Simulation summary

Formula, Symmetry, Case, Functional, Result, lab value
NbLaF7, P21/c, -, r2SCAN+rVV10, V/N 13 Å^3/atom, -
NiZrSe5, Pmn21, -, r2SCAN+rVV10, crystal density 6.01 g/cm^3; decomposition energy (negative if stable) 99 meV atom⁻¹; cohesion energy 4.25 eV per atom; DOS at E_F 0.13 per eV per atom, -
GaMgAt5, P-3m1, -, r2SCAN+rVV10, V/N 48 Å^3/atom, -
thallium(I) orthosilicate (Tl4SiO4), I41/a, -, hybrid DFT (HSE06), calculated VBM–CBM gap 3.1 eV, -
Fe2NbLiP2, Pmma, "double counting: fixed, bands: r2scan, kelvin: 600", "r2SCAN+DMFT at 600 K with a fixed double counting, paramagnetic", DMFT gap in the paramagnetic phase 0.0 eV; maximum single-axis long-lived local moment of the paramagnetic phase from DMFT 0.70 μB; largest single-axis instantaneous local moment from dynamical mean-field theory 1.84 μB, -
wurtz-stannite CdAg2GeS4, -, (010) surface, DFT (r2SCAN), surface energy σ 0.2 J/m2, -
Mn3B2N, Cmmm, -, DFT (r2SCAN), V/N 9 Å^3/atom, -
Nb8CoN9, P-6m2, -, DFT (PBEsol), net spin moment 0.0 μ_B/atom, -
Hf5Sc5Si6, Amm2, -, DFT (r2SCAN), formation energy per atom -0.8 eV per atom, -
ZnMoN2, P63/mmc, -, hybrid DFT (HSE06), calculated VBM–CBM gap 1.0 eV, -
rhodium orthovanadate (RhVO4), P-1, -, DFT (r2SCAN), B_0 205 GPa, -
Y2MgSiO6, P21, -, r2SCAN+U, crystal density 4.40 g/cm^3, -
Ni9CoY2, Immm, -, DFT (r2SCAN), V/N 13 Å^3/atom, -
Li2Sc3Cr3O18C4, P-1, -, DFT (r2SCAN), crystal density 3.45 g/cm^3; decomposition energy (negative if stable) 30 meV atom⁻¹; cohesion energy 5.98 eV per atom, -
Sn2Ga2O5, C2/c, -, r2SCAN+rVV10, formation energy per atom -1.8 eV per atom, -
Sn6Tl6MgCs6, R-3, -, r2SCANh, V/N 42 Å^3/atom, -
GaSc2O4, R3m, -, DFT (r2SCAN), V/N 13 Å^3/atom, -
Pt3Co13, Pmm2, -, DFT (r2SCAN), V/N 12 Å^3/atom, -
Zn2NiAs2Br2, P-3m1, -, r2SCAN+rVV10, V/N 22 Å^3/atom, -
Ga2ZnSb2Te, Imm2, -, DFT (r2SCAN), V/N 29 Å^3/atom, -
BaCs2I4, C2, -, DFT (r2SCAN), crystal density 4.31 g/cm^3; decomposition energy (negative if stable) 20 meV atom⁻¹; cohesion energy 3.11 eV per atom, BaCs2I4 (phase not stated): density = 4.5 g/cm³ (Eu-doped)
MoInO3, R3c, start: HSE06, G0W0 from HSE06, bandgap from single-shot GW on top of HSE06 1.70 eV; smallest direct QP gap between same-spin bands from one-shot GW on HSE06 1.87 eV; CBM spin splitting ΔE_CBM (G₀W₀/HSE06) 0.24 eV; VBM exchange splitting ΔE_ex (G₀W₀/HSE06) 3.15 eV, -
Al3OF7, C2, -, DFT (r2SCAN), shear modulus of elasticity 86 GPa; Young's modulus 210 GPa, -
Ba5TbTe3, P63/mmc, -, DFT (r2SCAN), V/N 51 Å^3/atom, -
Nb2TaC3, P63/mmc, -, DFT (r2SCAN), shear modulus of elasticity 214 GPa; Young's modulus 525 GPa, -
Y6C3N2, C2/m, -, r2SCAN+rVV10, net spin moment 0.0 μ_B/atom, -
Li15Mn4O(PO4)3P4, P2, -, hybrid DFT (HSE06), calculated direct band gap 2.27 eV; crystal density 2.58 g/cm^3; decomposition energy (negative if stable) 57 meV atom⁻¹, -
Ru2Fe3Nb2Ti3Sb5, Imm2, (071) surface, DFT (PBEsol), surface energy σ 1.8 J/m2, -
AlPtMn2, I4/mmm, -, DFT (r2SCAN), V/N 15 Å^3/atom, -
ordered V3In0.5Ga0.5, P4/mmm, -, DFT (r2SCAN), shear modulus of elasticity 63 GPa; Young's modulus 164 GPa, -
B17C5, P1, -, DFT (r2SCAN), B_0 253 GPa, -
KBaNbMoO6, I4122, -, DFT (r2SCAN), V/N 13 Å^3/atom, -